Computed values

## Rh (space group Fm-3m), solute Cu on the (111) surface, unreconstructed, with the B step (close-packed, with a triangular microfacet), on the vicinal (332) surface with terraces 12.3 Å wide, one Cu per 8.0 Å of step, with Cu in place of a top-layer Rh atom in the terrace's middle
GGA-PBEsol results
remark: converged only to about 0.04 eV
work function minus that of the bare surface: 0.05 eV

## the reaction Ta(CH3O)N* + H* → TaN* + CH3OH* on N-terminated ε-TaN(10-11)
r2SCAN+rVV10//rev-vdW-DF2 results
remark: this method puts whole depositions too far uphill
reaction energy for separately adsorbed reactants and products: 1.98 eV

## amorphous In-Ga-O with In:Ga = 2:1, In atom (bonded to 7 O at 2.13 to 2.43 Å), sample 3, generated by quenching, no defect introduced
r²SCAN results
remark: such values missed their lab check, which had only other elements; a learned potential made the glass
C_Q (e²qQ/h) of ¹¹⁵In: -150 MHz
electric field gradient asymmetry parameter: 0.86

## amorphous phase of In-Ga-Zn-O with 1:2:1 cation stoichiometry, O atom (bonded to 2 In and 2 Ga; 2.92 Å from the defect) at an O vacancy with one H 2.4 Å away (charge -1; as H on metal; the missing O was bonded to 3 Ga; the metals nearest to the vacant site are Ga at 1.4 Å, Zn at 2.0 Å, Ga at 2.3 Å, Zn at 3.0 Å and Ga at 3.2 Å)
r²SCAN results
remark: not checked against measurements; a learned potential made the glass; metals trap two of the electrons, and in HSE06 such forms are almost never as stable as charge +1; without the cell's charged background, about 0.2 eV higher per unit of positive charge; with the core hole its sign may differ
initial-state O 1s binding energy relative to the average for oxygen in the defect-free film: 0.33 eV
initial-state O 1s core-level binding energy shift relative to the same atom in the defect-free structure: -0.27 eV

## gaseous S(NHMe)(NEtMe), name: (ethylmethylamido)(methylamido)sulfur
binary-encounter-Bethe (BEB) theory on Hartree-Fock orbitals with an ωB97M-V threshold results
remark: not checked against measurements
position of the maximum in the electron ionisation cross-section: 74 eV

## monoclinic (P21/c) Hf0.25Zr0.75O2 with Gd on 6.25% of the cation sites and compensating vacancies on 1.56% of the O sites, stress-free, one quasi-random Zr23Hf7Gd2O63 cell
r2SCAN+rVV10 results
remark: not checked against measurements
Hill-averaged bulk modulus: 186 GPa
isotropic aggregate shear modulus, (GV + GR)/2: 88 GPa

## OH adsorbed on Mo(110) precovered with 2.3 (EtCp) per nm², 1.75 nm² cell
r2SCAN+rVV10//rev-vdW-DF2 results
remark: the same calculation in rev-vdW-DF2 missed its lab check on clean surfaces
formation energy relative to H₂O(g) and H₂(g): -1.32 eV

## gallium on the aluminum site near the Al₂O₃/Al₀.₂₅Ga₀.₇₅N(0001) interface, 1.7 Å into the amorphous Al2O3 from interface 1, the Ga face, (0001), of Al0.25Ga0.75N against Al2O3, at a site bonded to 5 O, Fermi level at the VBM of Al0.25Ga0.75N, against α-Ga and fcc Al
HSE results
remark: one site in one model; a hybrid's energy for a metal is a doubtful reference; not checked against measurements
formation energy of the defect with charge q = 0: 2.67 eV
formation energy of the defect with charge q = -1: 7.38 eV
formation energy of the defect with charge q = -2: 11.02 eV